Simulation summary

Crystal; Symmetry; Case; Functional; Remark; Result
La2Mn3Ir3Ge4; P2/m; +1.5% biaxial strain in the (001) plane; PBEsol; -; "electronic density of states near the Fermi level (within about 0.4 eV) 0.658 states/eV per atom; spin polarization ratio near the Fermi energy -39.68 %; largest local magnetic moment (spin contribution) 2.582 Bohr magnetons; average in-plane stress (tensile positive) 3.735 GPa"
TiTa5Al2C4; P3m1; uniaxially strained by -1.6% along [11-20]; LDA; -; "electronic density of states near the Fermi level (within about 0.4 eV) 0.277 states/eV per atom; strain energy 4.309 meV per atom; uniaxial tensile stress (negative in compression) -6.643 GPa"
Hf2TaNbC4; Imma; Imma order with 46% unlike pairs; PBEsol; -; electronic density of states near the Fermi level (within about 0.4 eV) 0.288 states/eV per atom
VMo3S6Se2; Pm; -; GFN1-xTB (tight binding); doubtful: it relaxed to a cell whose proportions differ from the given one's by over 8%; "electronic density of states near the Fermi level (within about 0.4 eV) 0.473 states/eV per atom; modulus of rigidity (Hill average) 19.38 GPa; VRH Young's modulus 51.23 GPa; Poisson's ratio (Voigt–Reuss–Hill average) 0.321"
OsC2; Pmmn; -; r²SCAN; -; electronic density of states near the Fermi level (within about 0.4 eV) 0.284 states/eV per atom
WMoN2; P-3m1; -; PBEsol; -; "electronic density of states near the Fermi level (within about 0.4 eV) 0.367 states/eV per atom; E − E(P3m1 order, 12% unlike pairs) 0.428 meV per atom"
HfTiSbP; P-3m1; P3m1-ordered, unlike-pair fraction 10%; PBE; -; "electronic density of states near the Fermi level (within about 0.4 eV) 0.369 states/eV per atom; energy relative to the P63mc ordering 6.299 meV per atom"
WTi3O8; C222; under biaxial strain of -3% in the (010) plane; PW91; doubtful: the average over energy may be far from the value at the Fermi level itself, and can even change the other way; "electronic density of states near the Fermi level (within about 0.4 eV) 0.487 states/eV per atom; spin polarization ratio near the Fermi energy 53.55 %"
Ir4Ni4Ge3Si5; Pm; shear strain of +3.6% between the [100] and [001] directions; r²SCAN; -; electronic density of states near the Fermi level (within about 0.4 eV) 0.310 states/eV per atom
Zr4Nb2C3N3; P-3m1; P-3m1-ordered, unlike-pair fraction 17%; TPSS; -; electronic density of states near the Fermi level (within about 0.4 eV) 0.279 states/eV per atom
TaPI; P-6m2; P-6m2-ordered, unlike-pair fraction 35%; LDA; -; electronic density of states near the Fermi level (within about 0.4 eV) 0.571 states/eV per atom
Sn2Te3S; Cm; under biaxial strain of -1.5% in the (010) plane; LDA; -; electronic density of states near the Fermi level (within about 0.4 eV) 0.461 states/eV per atom
Co8Si3Ge; Pm; ferromagnetic; PBE; -; "electronic density of states near the Fermi level (within about 0.4 eV) 0.975 states/eV per atom; spin polarization ratio near the Fermi energy -5.82 %; largest local magnetic moment (spin contribution) 0.357 Bohr magnetons"
VPt3Te8; P2/m; -; PBE+D3(BJ); -; "electronic density of states near the Fermi level (within about 0.4 eV) 0.470 states/eV per atom; spin polarization ratio near the Fermi energy 32.38 %; largest local magnetic moment (spin contribution) 1.841 Bohr magnetons"
PdNi2; Immm; nonmagnetic calculation; PBEsol; doubtful; electronic density of states near the Fermi level (within about 0.4 eV) 2.085 states/eV per atom
ZrNi4As2; P4_2/mnm; under biaxial strain of +2% in the (001) plane; PBEsol; -; "electronic density of states near the Fermi level (within about 0.4 eV) 0.751 states/eV per atom; strain energy 7.625 meV per atom; average in-plane stress (tensile positive) 4.625 GPa"
Zr2Al3C4; P6_3/mmc; +2% strain along [11-20], no Poisson relaxation; PBE; -; "electronic density of states near the Fermi level (within about 0.4 eV) 0.117 states/eV per atom; strain energy 5.573 meV per atom; uniaxial tensile stress (negative in compression) 7.498 GPa"
Ta3Co8Al; C2/m; pressure: 1.5 GPa; PW91; -; electronic density of states near the Fermi level (within about 0.4 eV) 0.681 states/eV per atom
TaNbW2Se8; P-6m2; -; WC; -; electronic density of states near the Fermi level (within about 0.4 eV) 0.380 states/eV per atom
Fe2PtPd; Pmm2; AFM stacking of FM (010) layers; r²SCAN; -; "electronic density of states near the Fermi level (within about 0.4 eV) 0.856 states/eV per atom; spin polarization ratio near the Fermi energy -2.17 %; largest local magnetic moment (spin contribution) 3.359 Bohr magnetons"
HfNbV2O8; P2/m; -; LDA; doubtful: the average over energy may be far from the value at the Fermi level itself, and can even change the other way; electronic density of states near the Fermi level (within about 0.4 eV) 0.558 states/eV per atom
Al3B3N4As2; P3m1; -; rev-vdW-DF2; -; electronic density of states near the Fermi level (within about 0.4 eV) 0.127 states/eV per atom
ZrW3Si4; Cmc2_1; -; PBEsol; -; electronic density of states near the Fermi level (within about 0.4 eV) 0.583 states/eV per atom
Cu6Sn5; C2/c; +3% biaxial strain in the (001) plane; r²SCAN; -; "electronic density of states near the Fermi level (within about 0.4 eV) 0.331 states/eV per atom; strain energy 15.80 meV per atom; average in-plane stress (tensile positive) 4.437 GPa"
Ta3CN2; P-6m2; -; PBEsol; -; "electronic density of states near the Fermi level (within about 0.4 eV) 0.361 states/eV per atom; energy relative to the P-3m1 ordering -15.95 meV per atom"
RuO2; Pa-3; at 3 GPa; WC; -; electronic density of states near the Fermi level (within about 0.4 eV) 0.478 states/eV per atom
LiAuSb; P4_2/mmc; -; PBE; -; electronic density of states near the Fermi level (within about 0.4 eV) 0.378 states/eV per atom
TiTaSi4; C2/m; under biaxial strain of +0.5% in the (001) plane; PBE; -; electronic density of states near the Fermi level (within about 0.4 eV) 0.410 states/eV per atom
Pt12ZnAl3; P4/mmm; -; LDA (VWN); -; electronic density of states near the Fermi level (within about 0.4 eV) 0.667 states/eV per atom
Zr2TiN3; P2_1/m; -; r²SCAN; -; electronic density of states near the Fermi level (within about 0.4 eV) 0.354 states/eV per atom
Mo5B2Si; I4/mcm; pressure: 2.5 GPa; r²SCAN; -; electronic density of states near the Fermi level (within about 0.4 eV) 0.584 states/eV per atom
PdAu2In3; Cmmm; -; r²SCAN; doubtful; electronic density of states near the Fermi level (within about 0.4 eV) 0.352 states/eV per atom